Calculated properties

Task: estimate the DFT-HSE06 result for the (110) face of MgAgP [F-43m] (t_film = 4.3 Å).
Answer: calculated band gap 1.1 eV

Task: estimate the DFT-HSE06 result for Zr6Ga2Al [P-62m].
Answer: calculated band gap 0.0 eV

In the lab, Mg0.5Zn0.5O (alloy) shows a band gap of 4.5 eV (film).
Q: What does PBEsol+D3 give for the (100) face of MgZnO2 [Pna21] (t_film = 8.5 Å)?
A: The calculated band gap is 2.1 eV.

Q: What does DFT-PBEsol give for CuCd2GaTe3S [Cm]?
A: The calculated band gap is 0.3 eV.